First-principles data

| Compound | Case | Theory | Remark | Result |
|---|---|---|---|---|
| a-SiO2 surface at a coverage of 4.1 F nm⁻² | etch step (*O)2SiF2 + HF(g) + H2O(g) → (*O)SiF3 + *OH + H2O(g) (HF breaking the Si-O back bond, with H2O as the proton's relay; once the site has reacted with 1 HF), central Si with r(Si–F) = 1.56, 1.57 Å and r(Si–O) = 1.60, 1.60 Å before reaction, scissile bond 1.60 Å, A_cell = 1.45 nm² | r2SCAN+rVV10 | this method missed its lab check on barriers; a barrierless path may exist; a higher saddle may lie on the way; one patch of a glass that a learned potential made; one site of one small amorphous model; the saddle covers only a later part of the step; the surface is metastable, as it has a lower form | activation barrier (from the adsorbed state) 0.15 eV; transition-state energy (relative to the separated reactants) -0.94 eV; overall barrier (largest rise from any state to a later one, desorption included) 0.57 eV |
| H-covered Ge(001)-2×1 | reaction SiH3CH3(g) + H* → SiH2CH3* + H2(g) (exchange with a surface group; the two bonds swap partners) at a surface Ge atom, 2.56 nm² cell | RPBE//r2SCAN+rVV10 | not checked against measurements | activation barrier (from the adsorbed state) 2.28 eV; transition-state energy (relative to the separated reactants) 2.48 eV; reverse barrier (from the adsorbed products) 2.53 eV; overall barrier (largest rise from any state to a later one, desorption included) 2.48 eV |
| NH2/NH-terminated β-Si3N4(0001) (6.0 NH2 nm⁻², 6.0 NH nm⁻²) | reaction N-H* + V(NMe2)4 → N-V(NMe2)3* + HNMe2 (first ligand exchange), lateral cell area of 1.50 nm² | rev-vdW-DF2//r2SCAN+rVV10 | r2SCAN+rVV10 missed its lab check on barriers | activation barrier (from the adsorbed state) 1.42 eV; transition-state energy (relative to the separated reactants) 0.91 eV; reverse barrier (from the adsorbed products) 0.12 eV |